First-principles data

Cs2Pt3Se4 (space group Fmmm) / r²SCAN+rVV10 / shortest Pt–Se distance 2.47 Å / shortest Cs–Se distance 3.75 Å
ZrCaO3 (space group R3c) / r²SCAN / shortest Zr–O distance 2.05 Å / shortest Ca–O distance 2.34 Å
CsCuNpS3 (space group Cmcm) / r²SCAN+rVV10 / shortest Cu–S distance 2.29 Å / shortest Np–S distance 2.69 Å / shortest Cs–S distance 3.48 Å
BeMgO2 (space group Pna21) / r²SCAN / shortest Be–O distance 1.63 Å / shortest Mg–O distance 1.93 Å
eringaite (Sc2Ca3Si3O12) / r²SCAN / shortest Si–O distance 1.65 Å / shortest Sc–O distance 2.10 Å / shortest Ca–O distance 2.39 Å
hexagonal NiS / r²SCAN / shortest Ni–S distance 2.41 Å
CaAs2F12 (space group P-4m2) / r²SCAN+rVV10 / shortest As–F distance 1.68 Å / shortest Ca–F distance 2.53 Å
Li2Cs2SiO4 (space group P-1) / r²SCAN / shortest Si–O distance 1.62 Å / shortest Li–O distance 1.88 Å / shortest Cs–O distance 2.88 Å / shortest Cs–Li distance 3.01 Å
MgMoO4 (space group Cmcm) / r²SCAN / shortest Mo–O distance 1.73 Å / shortest Mg–O distance 2.06 Å
Ni3Mo2O11Se (space group P-1) / r²SCAN+U / shortest Se–O distance 1.66 Å / shortest Mo–O distance 1.72 Å / shortest Ni–O distance 1.98 Å
CaB2S4 (space group Cccm) / r²SCAN / shortest B–S distance 1.92 Å / shortest Ca–S distance 2.96 Å
Mo2Ca3Si3O12 (space group Ia-3d) / r²SCAN+U / shortest Si–O distance 1.64 Å / shortest Mo–O distance 2.12 Å / shortest Ca–O distance 2.41 Å
CdSb-type ZnAs / r²SCAN / As–As nearest-neighbor distance 2.43 Å / shortest Zn–As distance 2.47 Å
Ba2SiO4 (space group Pnma) / r²SCAN / shortest Si–O distance 1.63 Å / shortest Ba–O distance 2.61 Å
Ca4YO10B3 (space group Cm) / r²SCAN / shortest B–O distance 1.37 Å / shortest Y–O distance 2.21 Å / shortest Ca–O distance 2.31 Å
LiMg2RuH7 (space group P63/mmc) / r²SCAN / shortest Ru–H distance 1.68 Å / shortest Mg–H distance 1.85 Å / shortest Li–H distance 2.12 Å
ZrHfBa2O6 (space group Fm-3m) / r²SCAN / shortest Hf–O distance 2.09 Å / shortest Zr–O distance 2.10 Å / shortest Ba–O distance 2.96 Å
WSe2 (space group P63mc) / r²SCAN+rVV10 / shortest W–Se distance 2.53 Å
Ga2Mn3O8 (space group C2/m) / r²SCAN+U / shortest Ga–O distance 1.84 Å / shortest Mn–O distance 1.89 Å
V2HfSrO8 (space group C2/m) / r²SCAN / shortest V–O distance 1.64 Å / shortest Hf–O distance 2.05 Å / shortest Sr–O distance 2.57 Å
Ag2Ba3S4 (space group C2/m) / r²SCAN+rVV10 / shortest Ag–S distance 2.58 Å / shortest Ba–S distance 3.08 Å
Co3Cr4P6O24 (space group P-1) / r²SCAN+U / shortest P–O distance 1.48 Å / shortest Cr–O distance 1.89 Å / shortest Co–O distance 2.00 Å
LiBr·H2O (space group Cmcm) / r²SCAN / shortest O–H distance 0.98 Å / shortest Li–O distance 2.02 Å / shortest H–Br distance 2.39 Å
Lu2Ti4O11 (space group C2/c) / r²SCAN / shortest Ti–O distance 1.79 Å / shortest Lu–O distance 2.18 Å